Computed values

We ran HSE06 on orthorhombic AuAlS2 [#33] and found that its cell volume per atom is 22.9 A^3/atom.
When triclinic Zn8FeGa3O9N3 [#1] is calculated with r2SCAN, the cell volume per atom is 11.8 A^3/atom.
When tetragonal LiYF4 [#88] is calculated with r2SCAN, the compression modulus is 87 GPa. Measurements on it find a bulk modulus of 81 GPa.
We ran r2SCAN on CsSc4Se4S2 [P2/m] and found that its shear modulus is 22 GPa and its modulus of elasticity is 56 GPa.
We ran HSE06 on tetragonal Cu2CdGe5S12 [#82] and found that its theoretical bandgap is 2.57 eV.
We ran r²SCAN+rVV10 on monoclinic MgBe4TeSe4 [#9] and found that its formation enthalpy is -0.92 eV atom⁻¹.
When Na2FeAlO4 [C2221] is calculated with r²SCAN+U, the cell volume per atom is 13.2 A^3/atom.
We ran HSE06 on monoclinic LiMg2Zn3Be3ScSe10 [#6] and found that its theoretical min. direct gap is 2.53 eV.
When YBi7O12 [P1] is calculated with r2SCAN, the crystallographic density D_x is 8.42 g cm⁻³, the energy above the lowest-energy combination of other phases is 49 meV atom⁻¹ and the cohesive energy of the solid is 4.25 eV atom⁻¹.
We ran r2SCAN on tetragonal ordered Mg0.8Cd0.2S [#87] and found that its cell volume per atom is 18.2 A^3/atom.
We ran r2SCAN on orthorhombic BeB2 [#63] and found that its total magnetic moment per atom is 0.00 Bohr magnetons per atom.
We ran r2SCAN on triclinic Na4TeO5 [#2] and found that its total magnetic moment per atom is 0.00 Bohr magnetons per atom.
When triclinic Sc9Ti2Ta2C11 [#2] is calculated with r2SCAN, the cell volume per atom is 13.3 A^3/atom.
We ran r2SCAN on monoclinic Fe2Pd7 [#12] and found that its crystallographic density D_x is 10.90 g cm⁻³, its energy above the lowest-energy combination of other phases is 9 meV atom⁻¹, its cohesive energy of the solid is 4.37 eV atom⁻¹ and its DOS(E_F) is 0.59 per eV per atom.
We ran r2SCAN on cubic Li3TaO4 [#217] and found that its crystallographic density D_x is 5.94 g cm⁻³, its energy above the lowest-energy combination of other phases is -25 meV atom⁻¹ and its cohesive energy of the solid is 5.70 eV atom⁻¹.
We ran r2SCAN on Ag8InAl6MoF32 [P-1] (remark: the magnetic order is undecided) and found that its max. atomic moment is 1.67 μB, its magnetization is 0.06 T and its ferromagnetic stabilization energy relative to the lowest competing magnetic order is 0.0 meV per magnetic atom.
When a (001)-oriented surface of alpha-Bi2Sn2O7 [#9] is calculated with r2SCAN (remark: may be polar), the specific surface energy is 1.16 J m⁻².
We ran the study of doping limits (r²SCAN, against HSE06's band edges) on K2YScSe4 [P2/m] and found that its Fermi-level limit for hole doping, measured upward from the top of the valence band is -0.15 eV, its n-type Fermi-level pinning position below the conduction band edge is -0.61 eV and its higher of the two doping limits, each measured into the gap from its band edge is -0.15 eV.
When tetragonal CsIr4Al3Sb [#129] is calculated with r²SCAN+rVV10, the shear modulus is 38 GPa and the modulus of elasticity is 93 GPa.
When Ba on Rb's site in Cs2Rb3Sr2Ta2O8F3 [C2] is calculated with the study of a defect in HSE06 (with r²SCAN's lattice and size correction), the deepest defect level from the nearest band edge (HSE06) is 0.40 eV and the dopant donor ionisation energy from the conduction-band edge calculated with HSE06 is 0.40 eV.
We ran HSE06 on NaLiBi2O6 [P-1] and found that its theoretical min. direct gap is 2.90 eV, its theoretical band-gap energy (incl. SOC) is 2.76 eV, its crystallographic density D_x is 6.65 g cm⁻³ and its energy above the lowest-energy combination of other phases is 19 meV atom⁻¹.
When a (112)-oriented surface of orthorhombic WCd7As16 [#23] is calculated with r²SCAN+rVV10 (remark: perhaps lowered by a distortion), the specific surface energy is 0.60 J m⁻².
When trigonal B6AsN4 [#147] is calculated with r2SCAN, the total magnetic moment per atom is 0.00 Bohr magnetons per atom.
We ran r2SCAN on KPd4Pt4Si8 [P4] and found that its cell volume per atom is 18.7 A^3/atom.